Calculated properties

formula & system & method & remark & total energy relative to the wurtzite structure [meV per formula unit] \\
\hline
zb-GaN:Gd with Gd on 41.7% of cation sites & unstressed, disorder represented by a single Ga$_{28}$Gd$_{20}$N$_{48}$ quasirandom cell & r²SCAN & not checked against measurements & 70.1 \\
zb-Al$_{0.83}$Sc$_{0.17}$N:Ga with Ga on 16.7% of cation sites & unstressed, disorder represented by a single Al$_{32}$Sc$_8$Ga$_8$N$_{48}$ quasirandom cell & HSE06 on r²SCAN+rVV10 geometries & not checked against measurements & 70.9 \\
rs-Al$_{0.75}$Sc$_{0.25}$N with 8.33 cation% Zn and 8.33 cation% Si & unstressed, disorder represented by a single Al$_{28}$Sc$_{12}$Si$_4$Zn$_4$N$_{48}$ quasirandom cell & LDA & the same calculation in r2SCAN+rVV10 missed its lab check & 147.8 \\
B1-phase AlN with Y occupying 25% of cation sites & unstressed, disorder represented by a single Al$_{36}$Y$_{12}$N$_{48}$ quasirandom cell & LDA & the same calculation in r2SCAN+rVV10 missed its lab check & 249.3 \\
zinc blende Al0.67Sc0.33N with P on 8.33% of the anion sites & unstressed, disorder represented by a single Al$_{32}$Sc$_{16}$P$_4$N$_{44}$ quasirandom cell & r²SCAN & not checked against measurements & 104.1 \\
Ca/Ti co-doped zinc-blende GaN (4.17% Ca and 4.17% Ti, as fractions of cation sites) & unstressed, disorder represented by a single Ga$_{44}$Ca$_2$Ti$_2$N$_{48}$ quasirandom cell & HSE06 on r²SCAN+rVV10 geometries & not checked against measurements & 36.5 \\
zinc blende GaN with As on 8.33% of the anion sites & Ga$_{48}$N$_{44}$As$_4$ cell at its equilibrium lattice parameters & HSE06 on r²SCAN+rVV10 geometries & not checked against measurements & 12.3 \\
zb-GaN:Sc with Sc on 33.3% of cation sites & unstressed, disorder represented by a single Ga$_{32}$Sc$_{16}$N$_{48}$ quasirandom cell & LDA & not checked against measurements & 53.4 \\
B1-phase Ga$_{0.75}$Sc$_{0.25}$N with In occupying 8.33% of cation sites & unstressed, disorder represented by a single Ga$_{32}$Sc$_{12}$In$_4$N$_{48}$ quasirandom cell & r²SCAN & the same calculation in r2SCAN+rVV10 missed its lab check & 509.0 \\
zinc blende GaN with Sc on 16.7% of the cation sites & stress-free, one quasi-random Ga40Sc8N48 cell & r²SCAN & not checked against measurements & 18.1 \\
h-BN-like AlN with 6.25% Ge and 2.08% compensating vacancies on the cation sublattice, constrained to be planar & unstressed, disorder represented by a single Al$_{44}$Ge$_3$N$_{48}$ quasirandom cell & r²SCAN & not checked against measurements & 233.4 \\
rs-AlN with 12.5 cation% Mg and 12.5 cation% Si & unstressed, disorder represented by a single Al$_{36}$Mg$_6$Si$_6$N$_{48}$ quasirandom cell & r²SCAN & the same calculation in r2SCAN+rVV10 missed its lab check & 345.4 \\
(Ca, O)-codoped zb-AlN (Ca on 8.33% of cation sites, O on 8.33% of anion sites) & unstressed, disorder represented by a single Al$_{44}$Ca$_4$N$_{44}$O$_4$ quasirandom cell & r²SCAN & not checked against measurements & 47.1 \\
B1-phase AlN with In occupying 8.33% of cation sites & unstressed, disorder represented by a single Al$_{44}$In$_4$N$_{48}$ quasirandom cell & GGA-PBEsol & the same calculation in r2SCAN+rVV10 missed its lab check & 297.5 \\
B1-phase ZnO with Mg occupying 25% of cation sites & unstressed, disorder represented by a single Zn$_{36}$Mg$_{12}$O$_{48}$ quasirandom cell & LDA & the same calculation in r2SCAN+rVV10 missed its lab check & 91.6 \\
Zn/Mo co-doped zinc-blende GaN (12.5% Zn and 4.17% Mo, as fractions of cation sites) & unstressed, disorder represented by a single Ga$_{40}$Zn$_6$Mo$_2$N$_{48}$ quasirandom cell & HSE06 on r²SCAN+rVV10 geometries & not checked against measurements & 10.0 \\
rs-GaN with 12.5 cation% Ca and 12.5 cation% Ti & unstressed, disorder represented by a single Ga$_{36}$Ca$_6$Ti$_6$N$_{48}$ quasirandom cell & r²SCAN+rVV10 & this method missed its lab check & 504.9 \\
layered hexagonal Ga$_{0.75}$Sc$_{0.25}$N doped with 4.17 cat% B, held flat & unstressed, disorder represented by a single Ga$_{34}$Sc$_{12}$B$_2$N$_{48}$ quasirandom cell & r²SCAN & not checked against measurements & 259.1 \\
rocksalt (RS) Al$_{0.75}$Sc$_{0.25}$N supercell with substitutional doping of 4.17 Be per 100 cations and 4.17 O per 100 anions & unstressed, disorder represented by a single Al$_{34}$Sc$_{12}$Be$_2$N$_{46}$O$_2$ quasirandom cell & LDA & the same calculation in r2SCAN+rVV10 missed its lab check & 70.4 \\
layered hexagonal (held flat) GaN with Sc on 41.7% of the cation sites, with the dopants confined to every second basal plane & stress-free, Ga28Sc20N48 cell & LDA & not checked against measurements & 133.3 \\
zb-Al$_{0.83}$Sc$_{0.17}$N:In with In on 8.33% of cation sites & unstressed, disorder represented by a single Al$_{36}$Sc$_8$In$_4$N$_{48}$ quasirandom cell & GGA-PBEsol & not checked against measurements & 57.7 \\
zb-AlN:B with B on 4.17% of cation sites & unstressed, disorder represented by a single Al$_{46}$B$_2$N$_{48}$ quasirandom cell & GGA-PBEsol & not checked against measurements & 43.0 \\
zinc blende AlN with La on 8.33% of the cation sites & stress-free, one quasi-random Al44La4N48 cell & HSE06 on r²SCAN+rVV10 geometries & not checked against measurements & 99.0 \\
layered hexagonal GaN co-doped with 16.7 cat% Zn and 16.7 cat% Si, held flat & unstressed, disorder represented by a single Ga$_{32}$Zn$_8$Si$_8$N$_{48}$ quasirandom cell & GGA-PBEsol & not checked against measurements & 448.6 \\
layered hexagonal (held flat) GaN with Sr on 8.33% of the cation sites and Sn on 8.33% of the cation sites & stress-free, one quasi-random Ga40Sr4Sn4N48 cell & LDA & not checked against measurements & 410.8 \\
rock salt Ga0.75Sc0.25N with Gd on 16.7% of the cation sites & stress-free, one quasi-random Ga28Sc12Gd8N48 cell & LDA & the same calculation in r2SCAN+rVV10 missed its lab check & 272.1 \\
zb-Al$_{0.67}$Sc$_{0.33}$N:La with La on 12.5% of cation sites & unstressed, disorder represented by a single Al$_{26}$Sc$_{16}$La$_6$N$_{48}$ quasirandom cell & HSE06 on r²SCAN+rVV10 geometries & not checked against measurements & 125.8 \\
rock salt GaN with Ca on 4.17% of the cation sites and Si on 4.17% of the cation sites & stress-free, one quasi-random Ga44Ca2Si2N48 cell & r²SCAN+rVV10 & this method missed its lab check & 820.9 \\
zb-AlN:B with B on 25% of cation sites & unstressed, disorder represented by a single Al$_{36}$B$_{12}$N$_{48}$ quasirandom cell & LDA & not checked against measurements & 64.6 \\
zinc blende Ga0.75Sc0.25N with Gd on 8.33% of the cation sites & stress-free, one quasi-random Ga32Sc12Gd4N48 cell & r²SCAN & not checked against measurements & 66.9 \\
zb-Ga$_{0.75}$Sc$_{0.25}$N:B with B on 8.33% of cation sites & unstressed, disorder represented by a single Ga$_{32}$Sc$_{12}$B$_4$N$_{48}$ quasirandom cell & LDA & not checked against measurements & 37.3 \\
rs-ZnO with 4.17 cation% Na and 4.17 cation% Sc & unstressed, disorder represented by a single Zn$_{44}$Na$_2$Sc$_2$O$_{48}$ quasirandom cell & GGA-PBEsol & the same calculation in r2SCAN+rVV10 missed its lab check & 165.1 \\